formula & symmetry & case & theory & energy relative to the unstrained cell [meV/atom] & mean in-plane stress, positive in tension [GPa] \\
\hline
Ga$_{4}$AlAs$_{3}$Sb$_{2}$ & Cm & (001) biaxial strain, ε = -1.6% & SevenNet-l3i5 (machine-learned potential) & 3.643 & -1.424 \\